Calculated properties

* D022 TaGa3, n-type carriers: HSE06+SOC maximum power factor divided by relaxation time at 300 K 3.1 ×10¹⁰ W/(m K² s), maximum power factor divided by relaxation time at 600 K 13 ×10¹⁰ W/(m K² s), maximum power factor divided by relaxation time at 900 K 28 ×10¹⁰ W/(m K² s)
* Ag3NSeO3 (R3c), n-type carriers: HSE06+SOC maximum power factor divided by relaxation time at 300 K 2.8 ×10¹⁰ W/(m K² s), maximum power factor divided by relaxation time at 600 K 7.6 ×10¹⁰ W/(m K² s), maximum power factor divided by relaxation time at 900 K 14 ×10¹⁰ W/(m K² s)
* gallium tantalate (Cmmm), n-type carriers: HSE06+SOC maximum power factor divided by relaxation time at 300 K 3.9 ×10¹⁰ W/(m K² s), maximum power factor divided by relaxation time at 600 K 13 ×10¹⁰ W/(m K² s), maximum power factor divided by relaxation time at 900 K 27 ×10¹⁰ W/(m K² s)
* PbSn3Te4 (Pm-3m), n-type carriers: r²SCAN+SOC (remark: The undoped crystal's own electrons and holes change the coefficient by 10 μV/K or more up to 10¹⁹ per cm³ at 300 K, up to 10²⁰ at 600 K and up to 10²⁰ at 900 K, and the second set's often at heavier doping and lower temperature too. Those values, of which some even have their sign reversed, hang on the overlap, and on giving electrons and holes the same relaxation time. r2SCAN can close a real gap. HSE06 gives these bands no gap) maximum power factor divided by relaxation time at 300 K 17 ×10¹⁰ W/(m K² s), maximum power factor divided by relaxation time at 600 K 66 ×10¹⁰ W/(m K² s), maximum power factor divided by relaxation time at 900 K 130 ×10¹⁰ W/(m K² s)
* KHgAs (P63/mmc), n-type carriers: r²SCAN+SOC (remark: The undoped crystal's own electrons and holes change the coefficient by 10 μV/K or more up to 10¹⁹ per cm³ at 300 K, up to 10¹⁹ at 600 K and up to 10²⁰ at 900 K, and the second set's often at heavier doping and lower temperature too. Those values hang on the gap, and on giving electrons and holes the same relaxation time. r2SCAN usually makes a gap too narrow. HSE06 gives these bands a gap of 0.18 eV) largest ratio of power factor to scattering time at 300 K with a thermopower of at least 100 μV/K in magnitude 5.1 ×10¹⁰ W/(m K² s), largest ratio of power factor to scattering time at 600 K with a thermopower of at least 100 μV/K in magnitude 15 ×10¹⁰ W/(m K² s), largest ratio of power factor to scattering time at 900 K with a thermopower of at least 100 μV/K in magnitude 20 ×10¹⁰ W/(m K² s)
* PrAlH6 (R-3m), n-type carriers: r²SCAN+SOC maximum power factor divided by relaxation time at 300 K 14 ×10¹⁰ W/(m K² s), maximum power factor divided by relaxation time at 600 K 47 ×10¹⁰ W/(m K² s), maximum power factor divided by relaxation time at 900 K 92 ×10¹⁰ W/(m K² s)
* ordered Ba0.5Sr0.5As (P-62m), p-type carriers: HSE06+SOC largest ratio of power factor to scattering time at 300 K with a thermopower of at least 100 μV/K in magnitude 3.3 ×10¹⁰ W/(m K² s)
* Na2TiO3 (C2/c), electrons: r²SCAN+SOC maximum power factor divided by relaxation time at 300 K 9.5 ×10¹⁰ W/(m K² s), maximum power factor divided by relaxation time at 600 K 15 ×10¹⁰ W/(m K² s), maximum power factor divided by relaxation time at 900 K 15 ×10¹⁰ W/(m K² s)
* Cs(NH3)NH2 (Pnma), p-type carriers: r²SCAN+SOC (remark: The holes are so heavy that they may hop rather than move in bands, which the calculation assumes) maximum power factor divided by relaxation time at 300 K 12 ×10¹⁰ W/(m K² s), maximum power factor divided by relaxation time at 600 K 13 ×10¹⁰ W/(m K² s), maximum power factor divided by relaxation time at 900 K 11 ×10¹⁰ W/(m K² s)
* chalcopyrite AgAlS2 (I-42d), electrons: HSE06+SOC maximum power factor divided by relaxation time at 300 K 2.0 ×10¹⁰ W/(m K² s), maximum power factor divided by relaxation time at 600 K 5.5 ×10¹⁰ W/(m K² s), maximum power factor divided by relaxation time at 900 K 9.9 ×10¹⁰ W/(m K² s)
* AuGaO2 (R-3m), p-type carriers: r²SCAN+SOC (remark: The undoped crystal's own electrons and holes change the coefficient by 10 μV/K or more up to 10¹⁸ per cm³ at 300 K, up to 10²⁰ at 600 K and up to 10²⁰ at 900 K, and the second set's often at heavier doping and lower temperature too. Those values hang on the gap, and on giving electrons and holes the same relaxation time. r2SCAN usually makes a gap too narrow. HSE06 gives these bands a gap of 0.94 eV) maximum power factor divided by relaxation time at 300 K 25 ×10¹⁰ W/(m K² s), maximum power factor divided by relaxation time at 600 K 74 ×10¹⁰ W/(m K² s), maximum power factor divided by relaxation time at 900 K 120 ×10¹⁰ W/(m K² s)
* Cu2CdO4 (I41/a), electrons: r²SCAN+SOC (remark: The undoped crystal's own electrons and holes change the coefficient by 10 μV/K or more up to 10¹⁹ per cm³ at 600 K and up to 10²⁰ at 900 K, and the second set's often at heavier doping and lower temperature too. Those values hang on the gap, and on giving electrons and holes the same relaxation time. r2SCAN usually makes a gap too narrow. HSE06 gives these bands a gap of 1.76 eV) maximum power factor divided by relaxation time at 300 K 8.8 ×10¹⁰ W/(m K² s), maximum power factor divided by relaxation time at 600 K 20 ×10¹⁰ W/(m K² s), maximum power factor divided by relaxation time at 900 K 28 ×10¹⁰ W/(m K² s)
* Cs2Se3 (Cmc21), electrons: r²SCAN+SOC (remark: The undoped crystal's own electrons and holes change the coefficient by 10 μV/K or more up to 10¹⁸ per cm³ at 900 K, and the second set's often at heavier doping and lower temperature too. Those values hang on the gap, and on giving electrons and holes the same relaxation time. r2SCAN usually makes a gap too narrow. HSE06 gives these bands a gap of 1.63 eV) maximum power factor divided by relaxation time at 300 K 5.4 ×10¹⁰ W/(m K² s), maximum power factor divided by relaxation time at 600 K 14 ×10¹⁰ W/(m K² s), maximum power factor divided by relaxation time at 900 K 23 ×10¹⁰ W/(m K² s)
* CaCuN (P42/mmc), p-type carriers: r²SCAN+SOC (remark: The undoped crystal's own electrons and holes change the coefficient by 10 μV/K or more up to 10¹⁹ per cm³ at 600 K and up to 10²⁰ at 900 K, and the second set's often at heavier doping and lower temperature too. Those values, of which some even have their sign reversed, hang on the gap, and on giving electrons and holes the same relaxation time. r2SCAN usually makes a gap too narrow. HSE06 gives these bands a gap of 1.36 eV) maximum power factor divided by relaxation time at 300 K 54 ×10¹⁰ W/(m K² s), maximum power factor divided by relaxation time at 600 K 95 ×10¹⁰ W/(m K² s), maximum power factor divided by relaxation time at 900 K 120 ×10¹⁰ W/(m K² s)
* ZnBeS2 (I-42d), electrons: HSE06+SOC maximum power factor divided by relaxation time at 300 K 6.7 ×10¹⁰ W/(m K² s), maximum power factor divided by relaxation time at 600 K 23 ×10¹⁰ W/(m K² s), maximum power factor divided by relaxation time at 900 K 42 ×10¹⁰ W/(m K² s)
* Cs2LiAl3F12 (R-3m), n-type carriers: r²SCAN+SOC maximum power factor divided by relaxation time at 300 K 3.0 ×10¹⁰ W/(m K² s), maximum power factor divided by relaxation time at 600 K 8.2 ×10¹⁰ W/(m K² s), maximum power factor divided by relaxation time at 900 K 15 ×10¹⁰ W/(m K² s)